First-principles data

r2SCAN run on (100)-oriented Fe3Co surface [P4/mmm] (remark: on the Fe side of (100), next to Fe) finished: dissociation barrier of adsorbed N2 (r2SCAN) = 1.52 eV, N2 dissociation barrier starting from the gas-phase molecule at the r2SCAN level = 0.54 eV, N2 dissociated-state energy with the fragments next to each other (r2SCAN meta-GGA) = -0.25 eV, transition-state (TS) energy for N2 splitting at the r2SCAN level = 0.541 eV
r2SCAN run on Nb2AlC MAX phase [P63/mmc], (10-10) surface (remark: on (10−10), next to Al and Nb) finished: dissociation barrier of adsorbed N2 (r2SCAN) = 0.71 eV, N2 dissociation barrier starting from the gas-phase molecule at the r2SCAN level = 0.04 eV, N2 dissociated-state energy with the fragments next to each other (r2SCAN meta-GGA) = -3.26 eV, transition-state (TS) energy for N2 splitting at the r2SCAN level = 0.038 eV
r2SCAN run on (11-20)-oriented HfFe3Co8Ga4 surface [R-3m] (remark: on (11−20), next to Co, Fe and Hf) finished: dissociation barrier of adsorbed N2 (r2SCAN) = 1.85 eV, N2 dissociation barrier starting from the gas-phase molecule at the r2SCAN level = 0.75 eV, N2 dissociated-state energy with the fragments next to each other (r2SCAN meta-GGA) = -1.89 eV, transition-state (TS) energy for N2 splitting at the r2SCAN level = 0.753 eV
r2SCAN run on (100)-oriented Y2Ge surface [Pnma] (remark: on the second side of (100), next to Y) finished: dissociation barrier of adsorbed N2 (r2SCAN) = 1.45 eV, N2 dissociated-state energy with the fragments next to each other (r2SCAN meta-GGA) = -5.23 eV
r2SCAN run on Fe5Ga3 [Cmmm], (221) surface (remark: on (221), next to Fe and Ga) finished: dissociation barrier of adsorbed N2 (r2SCAN) = 2.02 eV, N2 dissociation barrier starting from the gas-phase molecule at the r2SCAN level = 1.71 eV, transition-state (TS) energy for N2 splitting at the r2SCAN level = 1.707 eV
r2SCAN run on rhombohedral Y2Fe17 [R-3m], (10-11) surface (remark: on (10−11), next to Fe and Y) finished: dissociation barrier of adsorbed N2 (r2SCAN) = 1.10 eV, N2 dissociated-state energy with the fragments next to each other (r2SCAN meta-GGA) = -2.77 eV, transition-state (TS) energy for N2 splitting at the r2SCAN level = -0.102 eV
r2SCAN run on (0001)-oriented LiBa2Cu surface [P63/mmc] (remark: on (0001), next to Ba, Cu and Li) finished: dissociation barrier of adsorbed N2 (r2SCAN) = 0.68 eV, N2 dissociated-state energy with the fragments next to each other (r2SCAN meta-GGA) = -2.27 eV
r2SCAN run on (104)-oriented Sr4AuZn3 surface [P4/mmm] (remark: on (104), next to Sr and Zn) finished: dissociation barrier of adsorbed N2 (r2SCAN) = 0.76 eV, N2 dissociation barrier starting from the gas-phase molecule at the r2SCAN level = 0.11 eV, N2 dissociated-state energy with the fragments next to each other (r2SCAN meta-GGA) = -2.16 eV
r2SCAN run on (0001)-oriented TbHfON surface [R3m] (remark: on the Tb side of (0001), next to Tb) finished: dissociation barrier of adsorbed N2 (r2SCAN) = 1.49 eV, N2 dissociated-state energy with the fragments next to each other (r2SCAN meta-GGA) = -3.21 eV, transition-state (TS) energy for N2 splitting at the r2SCAN level = -0.942 eV
r2SCAN run on (11-21)-oriented TiCrAs surface [P-62m] (remark: on the CrAs side of (11−21), next to Cr and Ti) finished: dissociation barrier of adsorbed N2 (r2SCAN) = 0.90 eV, N2 dissociated-state energy with the fragments next to each other (r2SCAN meta-GGA) = -4.42 eV, transition-state (TS) energy for N2 splitting at the r2SCAN level = -1.022 eV
r2SCAN run on (10-10)-oriented Cr2GaC surface [P63/mmc] (remark: on (10−10), next to Cr and Ga) finished: dissociation barrier of adsorbed N2 (r2SCAN) = 2.05 eV, N2 dissociation barrier starting from the gas-phase molecule at the r2SCAN level = 1.26 eV, N2 dissociated-state energy with the fragments next to each other (r2SCAN meta-GGA) = -1.00 eV, transition-state (TS) energy for N2 splitting at the r2SCAN level = 1.264 eV
r2SCAN run on Ti5Al11 [I-4m2], (118) surface (remark: on (118), next to Al and Ti) finished: dissociation barrier of adsorbed N2 (r2SCAN) = 0.58 eV, N2 dissociated-state energy with the fragments next to each other (r2SCAN meta-GGA) = -3.37 eV
r2SCAN run on (0001)-oriented Ba2PtZn surface [P63/mmc] (remark: on (0001), next to Ba, Pt and Zn) finished: dissociation barrier of adsorbed N2 (r2SCAN) = 1.81 eV, N2 dissociation barrier starting from the gas-phase molecule at the r2SCAN level = 1.36 eV, N2 dissociated-state energy with the fragments next to each other (r2SCAN meta-GGA) = 0.07 eV, transition-state (TS) energy for N2 splitting at the r2SCAN level = 1.363 eV
r2SCAN run on (0001)-oriented Ca2Mg2Zn15 surface [R-3m] (remark: on the CaZn6 side of (0001), next to Ca and Zn) finished: dissociation barrier of adsorbed N2 (r2SCAN) = 1.94 eV, N2 dissociation barrier starting from the gas-phase molecule at the r2SCAN level = 1.69 eV, transition-state (TS) energy for N2 splitting at the r2SCAN level = 1.694 eV
r2SCAN run on (001)-oriented Y4Fe3Al16 surface [P4/mmm] (remark: on the Al side of (001), next to Al and Fe) finished: dissociation barrier of adsorbed N2 (r2SCAN) = 0.87 eV, N2 dissociated-state energy with the fragments next to each other (r2SCAN meta-GGA) = -2.37 eV
r2SCAN run on NaCuIn4 [Cmcm], (112) surface (remark: on (112), next to Cu, In and Na) finished: dissociation barrier of adsorbed N2 (r2SCAN) = 3.35 eV, N2 dissociation barrier starting from the gas-phase molecule at the r2SCAN level = 3.21 eV, N2 dissociated-state energy with the fragments next to each other (r2SCAN meta-GGA) = 2.49 eV, transition-state (TS) energy for N2 splitting at the r2SCAN level = 3.211 eV
r2SCAN run on (110)-oriented La3ZnO surface [Imma] (remark: on (110), next to La) finished: dissociation barrier of adsorbed N2 (r2SCAN) = 0.89 eV, transition-state (TS) energy for N2 splitting at the r2SCAN level = -2.217 eV
r2SCAN run on (0001)-oriented Ba3Al5 surface [P63/mmc] (remark: on (0001), next to Al and Ba) finished: dissociation barrier of adsorbed N2 (r2SCAN) = 0.31 eV
r2SCAN run on YPdCd2 [Cmcm], (010) surface (remark: on (010), next to Cd and Y) finished: dissociation barrier of adsorbed N2 (r2SCAN) = 0.89 eV, N2 dissociated-state energy with the fragments next to each other (r2SCAN meta-GGA) = -1.13 eV, transition-state (TS) energy for N2 splitting at the r2SCAN level = 0.094 eV
r2SCAN run on SrPtSn [Pnma], (101) surface (remark: on (101), next to Pt, Sn and Sr) finished: dissociation barrier of adsorbed N2 (r2SCAN) = 3.13 eV, N2 dissociation barrier starting from the gas-phase molecule at the r2SCAN level = 2.95 eV, N2 dissociated-state energy with the fragments next to each other (r2SCAN meta-GGA) = 2.66 eV, transition-state (TS) energy for N2 splitting at the r2SCAN level = 2.947 eV
r2SCAN run on (100)-oriented B1 SrO surface (remark: on (100), next to O and Sr) finished: dissociation barrier of adsorbed N2 (r2SCAN) = 6.48 eV, N2 dissociation barrier starting from the gas-phase molecule at the r2SCAN level = 6.38 eV, N2 dissociated-state energy with the fragments next to each other (r2SCAN meta-GGA) = 6.13 eV, transition-state (TS) energy for N2 splitting at the r2SCAN level = 6.377 eV
r2SCAN run on (110)-oriented CsCl-type YIr surface (remark: on (110), next to Ir and Y) finished: dissociation barrier of adsorbed N2 (r2SCAN) = 0.76 eV, N2 dissociation barrier starting from the gas-phase molecule at the r2SCAN level = 0.20 eV, N2 dissociated-state energy with the fragments next to each other (r2SCAN meta-GGA) = -0.71 eV, transition-state (TS) energy for N2 splitting at the r2SCAN level = 0.203 eV
r2SCAN run on (100)-oriented inverse perovskite Tm3InN surface (remark: on the Tm2N side of (100), next to In and Tm) finished: dissociation barrier of adsorbed N2 (r2SCAN) = 1.99 eV, N2 dissociated-state energy with the fragments next to each other (r2SCAN meta-GGA) = -5.31 eV
r2SCAN run on (100)-oriented Mn5Co3 surface [Cmmm] (remark: on the MnCo side of (100), next to Co and Mn) finished: dissociation barrier of adsorbed N2 (r2SCAN) = 1.13 eV, N2 dissociation barrier starting from the gas-phase molecule at the r2SCAN level = 0.12 eV, N2 dissociated-state energy with the fragments next to each other (r2SCAN meta-GGA) = -1.91 eV, transition-state (TS) energy for N2 splitting at the r2SCAN level = 0.12 eV
r2SCAN run on (10-11)-oriented Ca2Zn16Al surface [R3m] (remark: on the CaZn2 side of (10−11), next to Al, Ca and Zn) finished: dissociation barrier of adsorbed N2 (r2SCAN) = 2.07 eV, N2 dissociation barrier starting from the gas-phase molecule at the r2SCAN level = 1.79 eV, N2 dissociated-state energy with the fragments next to each other (r2SCAN meta-GGA) = -0.40 eV, transition-state (TS) energy for N2 splitting at the r2SCAN level = 1.790 eV
r2SCAN run on (100)-oriented antiperovskite Sc3InN surface (remark: on the Sc2N side of (100), next to Sc) finished: dissociation barrier of adsorbed N2 (r2SCAN) = 2.09 eV, N2 dissociated-state energy with the fragments next to each other (r2SCAN meta-GGA) = -3.81 eV
r2SCAN run on Y2Ni2Ga [Immm], (001) surface (remark: on (001), next to Ni and Y) finished: dissociation barrier of adsorbed N2 (r2SCAN) = 0.52 eV, N2 dissociated-state energy with the fragments next to each other (r2SCAN meta-GGA) = -2.74 eV
r2SCAN run on (001)-oriented Ca4Zn3Si surface [Pmm2] (remark: on the second side of (001), next to Ca and Zn) finished: dissociation barrier of adsorbed N2 (r2SCAN) = 1.23 eV, N2 dissociation barrier starting from the gas-phase molecule at the r2SCAN level = 0.56 eV, N2 dissociated-state energy with the fragments next to each other (r2SCAN meta-GGA) = -1.00 eV, transition-state (TS) energy for N2 splitting at the r2SCAN level = 0.557 eV
r2SCAN run on (20-1)-oriented Ca2PdGa3 surface [Cm] (remark: on the first side of (20−1), next to Ca, Ga and Pd) finished: dissociation barrier of adsorbed N2 (r2SCAN) = 1.73 eV, N2 dissociation barrier starting from the gas-phase molecule at the r2SCAN level = 1.46 eV, N2 dissociated-state energy with the fragments next to each other (r2SCAN meta-GGA) = 0.50 eV, transition-state (TS) energy for N2 splitting at the r2SCAN level = 1.461 eV
r2SCAN run on YRhCd2 [Cmcm], (010) surface (remark: on (010), next to Cd, Rh and Y) finished: dissociation barrier of adsorbed N2 (r2SCAN) = 1.07 eV, N2 dissociation barrier starting from the gas-phase molecule at the r2SCAN level = 0.66 eV, N2 dissociated-state energy with the fragments next to each other (r2SCAN meta-GGA) = -0.32 eV, transition-state (TS) energy for N2 splitting at the r2SCAN level = 0.663 eV
r2SCAN run on (010)-oriented Fe6GaAl5 surface [Cmmm] (remark: on the FeAl side of (010), next to Al and Fe) finished: dissociation barrier of adsorbed N2 (r2SCAN) = 1.61 eV, N2 dissociation barrier starting from the gas-phase molecule at the r2SCAN level = 1.28 eV, N2 dissociated-state energy with the fragments next to each other (r2SCAN meta-GGA) = -2.05 eV, transition-state (TS) energy for N2 splitting at the r2SCAN level = 1.275 eV
r2SCAN run on (112)-oriented Mn3CuAl4 surface [Pmmm] (remark: on (112), next to Al and Mn) finished: dissociation barrier of adsorbed N2 (r2SCAN) = 1.37 eV, N2 dissociation barrier starting from the gas-phase molecule at the r2SCAN level = 1.12 eV, N2 dissociated-state energy with the fragments next to each other (r2SCAN meta-GGA) = -1.05 eV, transition-state (TS) energy for N2 splitting at the r2SCAN level = 1.119 eV